DFT results

Compound & Symmetry & Case & Method & Remark & Result \\
\hline
bare W(110) & - & HCOOH adsorbed, 1.13 nm² cell & transition-state theory on optB88-vdW//r2SCAN+rVV10 & not checked against measurements & Arrhenius activation energy for molecular desorption (250 °C) 1.73 eV; log10 of the molecular desorption rate constant in s⁻¹ at 150 °C -2.3; log10 of the molecular desorption rate constant in s⁻¹ at 250 °C 1.7; log10 of the molecular desorption rate constant in s⁻¹ at 350 °C 4.3; log10 of the molecular desorption rate constant in s⁻¹ at 450 °C 6.2 \\
α-cristobalite SiO2(101) with 4.9 single silanols per nm² & - & reaction O-InMe2* + O3 → O-InMe(CH2-OOOH)* (oxidant's insertion; following O-H* + InMe3 → O-InMe2* + CH4; the grafted In is bonded to one O and one OH of the surface), 1.63 nm² cell & HSE06-D3(BJ)//r2SCAN+rVV10 & not checked against measurements; one determinant describes ozone poorly & E$_{TS}$ relative to separated reactants 0.57 eV; reverse barrier height E$_{b}$,rev 2.56 eV \\
interstitial oxygen in a stack of amorphous Al$_{2}$O$_{3}$ sandwiched between Mo(110) electrodes & - & z = 3.8 Å from the electrode's outer plane, interface 1, within a-Al$_{2}$O$_{3}$, 8.9×10¹³ cm⁻² & LAK & one site in one model; includes another atom's leaving its site; includes a wider rearrangement of the stack; only one void was searched; not checked against measurements & formation energy at the metal gate Fermi level, chemical potential from O$_{2}$ molecules -2.67 eV \\
the reaction Si2H6* → SiH3SiH2* + H* on Si-terminated tetragonal MoSi2(112) precovered with 16.9 Si per nm² & - & 1.24 nm² cell & harmonic transition-state theory on optB88-vdW//rev-vdW-DF2 & the same calculation in rev-vdW-DF2 missed its lab check on clean surfaces' barriers; the surface itself rearranges; the layer rearranges into a lower form than its reference; the layer has a lower arrangement that the search missed; counts from the reactant's rearranged layer & base-10 logarithm of the forward reaction rate constant in s⁻¹ at 200 °C 9.2; base-10 logarithm of the forward reaction rate constant in s⁻¹ at 300 °C 9.7; base-10 logarithm of the forward reaction rate constant in s⁻¹ at 400 °C 10.1; log10 of the reverse rate constant in s⁻¹ at 300 °C, per site at unit coverages -0.8 \\
bare m-HfO$_{2}$(-111) surface & - & ordered monolayer of the amine C10H6F17N (R-NH2 → RNH2*, R = 1H,1H,2H,2H-perfluorodecyl), coverage 2.29 molecules nm⁻², 1 per surface cell & rev-vdW-DF2 & not checked against measurements & monolayer formation energy per molecule from the uncoated substrate and the vapor (negative values favorable) -2.11 eV; area-normalised energy of reaction between the uncoated substrate and the vapour (negative when exothermic) -4.8 eV/nm² \\
gas-phase silylation reaction MoOCl$_{3}$ + Si$_{2}$H$_{6}$ → MoO(SiH$_{3}$)Cl$_{2}$ + SiH$_{3}$Cl & - & - & CCSD(T)//ωB97X-D3(BJ) & not checked against measurements; its basis overbinds saddles with such heavy atoms, so the barrier is probably too low & ΔH‡(298 K) relative to separated reactants on the doublet surface 87.5 kJ mol⁻¹ \\
a 3-atom Pt cluster on Cu(111) & - & unreacted with the surface & r2SCAN+rVV10 & this method missed its lab check & energy of the heaped or upright form less the flat-lying form 1.93 eV \\
titanium silicide (TiSi) & Pnma & isolated 0.75 nm thick (001) slab, 12 atomic layers thick, each surface Si/Ti-terminated and cut 1.13 Å above the underlying Si/Ti layer, T = 300 K, current in the [010] direction & RPBE on rescaled r2SCAN geometries & not checked against measurements; very sensitive to the Fermi level & Sharvin conductance per unit width 2.96 G₀/nm; ballistic conductance per unit cross-sectional area 0.304 ×10¹⁵ S/m²; area-normalized ballistic conductance relative to bulk 1.20; conductivity relative to bulk at the same constant relaxation time 0.753 \\